Computed values

compound  symmetry  theory  remark  E_f [eV/atom]  experimental value
Ti5Pt5Ge3Si2  R3m  PBEsol  -  -0.9  -
VRu3Te6  R-3  PBEsol  -  -0.2  -
TaMoNiAl  F-43m  MACE-MPA-0 (machine-learned potential)  -  -0.1  -
Cd4ZnS5  I-4  r2SCAN  -  -0.8  -
WTi2SiC4  Pm  PBEsol  -  0.1  -
Sc2Ge  P4/nmm  LDA  doubtful: it includes the strain energy of another functional's geometry  -0.7  -
Ag4TeO4S  P213  HSE06  -  -0.7  -
WCoGe2Si2  P4/mmm  PET-OMat-S (machine-learned potential)  -  0.0  -
Sn3GeSSe7  Cm  rVV10  -  -0.3  -
KInCl3  R-3  vdW-DF-C09  -  -1.7  -
MgHgZn2Te3Se  P1  vdW-DF2  doubtful: it includes the strain energy of another functional's geometry  -0.5  -
CaCu2O3  Pmmn  LDA  doubtful: it includes the strain energy of another functional's geometry  -1.6  -
Hf3ZrSe6  R-3  SG4  doubtful: it includes the strain energy of another functional's geometry  -1.3  -
SrRhGa  P4/nmm  PET-MAD-S 1.6 (machine-learned potential)  -  -0.7  -
GaAl4N5  I-4  rev-vdW-DF2  doubtful: it includes the strain energy of another functional's geometry  -1.4  -
antimony tritelluride  P-3m1  LDA  doubtful: it includes the strain energy of another functional's geometry  -0.1  Sb2Te3 (rhombohedral, R-3m): formation enthalpy = -0.117 eV/atom (298 K)
scheelite-type CsTcO4  I41/a  rSCAN  doubtful: it includes the strain energy of another functional's geometry  -1.9  -
YNbSi  P4/nmm  r2SCAN+SOC  -  -0.7  -
MoReS2Te2  Cm  PET-OMat-S (machine-learned potential)  doubtful: it includes the strain energy of another functional's geometry  -0.3  -
BaPtAl2  R3m  SevenNet-0 (machine-learned potential)  -  -0.8  -
Ta2SbO7F  Cmmm  SevenNet-0+D3(BJ) (machine-learned potential)  -  -2.5  -
Ga2In6Sb5PAs2  Cm  vdW-DF  doubtful: it includes the strain energy of another functional's geometry  -0.1  -
Cr3N  P6322  mBEEF  doubtful: it includes the strain energy of another functional's geometry  0.1  -
Fr2ScAgCl6  Fm-3m  HSE06  -  -1.9  -